crystal; case; functional; remark; result
P-4m2 GaAlAs₂ with 6.8×10²⁰ S atoms/cm³ occupying 3.12% of the As positions; ordered alloy supercell, periodic charge-neutral doping, pristine r2SCAN lattice constants, SOC not included; LAK on r2SCAN geometries; "not checked against measurements; the sampled k-points may miss some valleys"; Fermi level above the conduction band edge 0.406 eV
Pmc2₁ MgZnO₂ with an Nb-for-Zn substitution level of 3.12% (6.6×10²⁰ cm⁻³); ordered alloy supercell, periodic charge-neutral doping, pristine r2SCAN lattice constants, SOC not included; TASK on r2SCAN geometries; not checked against measurements; Fermi level above the conduction band edge (undoped host with as many electrons in jellium) 0.691 eV
AlAs (F-43m) with Si on 6.25% of the Al sites (1.4×10²¹ cm⁻³); periodic array of neutral dopants, at the undoped r2SCAN lattice, no spin-orbit coupling; HSE06 on r2SCAN geometries; not checked against measurements; "Fermi level above the conduction band edge (undoped host with as many electrons in rigid bands) 0.499 eV; density of states at the Fermi level (undoped host with as many electrons in rigid bands) 5e+21 per eV per cm³"
In-doped wurtzite CdSe (P6₃mc) with 6.25% of the Cd sites replaced by In (1.1×10²¹ cm⁻³); periodic doping, neutral charge state, lattice vectors held at pristine r2SCAN+rVV10 values, SOC off; TASK on r2SCAN geometries; not checked against measurements; "Fermi level above the conduction band edge (undoped host with as many electrons in rigid bands) 1.351 eV; density of states at the Fermi level (undoped host with as many electrons in rigid bands) 2.2e+21 per eV per cm³"
R3m InGaZnO₄ with W substituted for 4% of the Ga atoms (4.9×10²⁰ cm⁻³); Ga and Zn separated into different layers, periodic neutral dopants, undoped r2SCAN lattice parameters, site sym. 3m, w/o SOC; LAK on r2SCAN geometries; "not checked against measurements; another form is close in energy, and other methods may prefer it"; Fermi level above the conduction band edge 0.751 eV
BAs (F-43m) with Se on 1.56% of the As sites (5.7×10²⁰ cm⁻³); periodic array of neutral dopants, at the undoped r2SCAN lattice, no spin-orbit coupling; TASK on r2SCAN geometries; not checked against measurements; Fermi level above the conduction band edge (undoped host with as many electrons in jellium) 0.205 eV
Ge-doped BP (F-43m, 6.7×10²⁰ cm⁻³, 1.56% of B sites substituted); periodic charge-neutral doping, pristine r2SCAN lattice constants, SOC not included; TASK on r2SCAN geometries; not checked against measurements; "Fermi level above the conduction band edge (undoped host with as many electrons in rigid bands) 0.199 eV; density of states at the Fermi level (undoped host with as many electrons in rigid bands) 4.9e+21 per eV per cm³"
Zn2SnO4 (P4122) with In on 6.25% of the Zn sites (1.5×10²¹ cm⁻³); periodic array of neutral dopants, site beside 6 O, at the undoped r2SCAN lattice, site symmetry 2, no spin-orbit coupling; TASK on r2SCAN geometries; "not checked against measurements; another form is close in energy, and other methods may prefer it"; Fermi level above the conduction band edge (undoped host with as many electrons in jellium) 1.301 eV
Sb-substituted cubic SrTiO₃ (Pm-3m) ([Sb] = 1.0×10²¹ cm⁻³, 6.25% of Ti sites); periodic charge-neutral doping, pristine r2SCAN lattice constants, SOC not included; LAK on r2SCAN geometries; "not checked against measurements; forms that distort the whole host were lower"; Fermi level above the conduction band edge 0.148 eV
MgZnO₂ (Pmc2₁) with 6.25% Ta substitution for Mg (1.3×10²¹ cm⁻³); ordered alloy, periodic array of neutral dopants, at the undoped r2SCAN lattice, site symmetry 1, no spin-orbit coupling; TASK on r2SCAN geometries; "not checked against measurements; another form is close in energy, and other methods may prefer it"; Fermi level above the conduction band edge 0.693 eV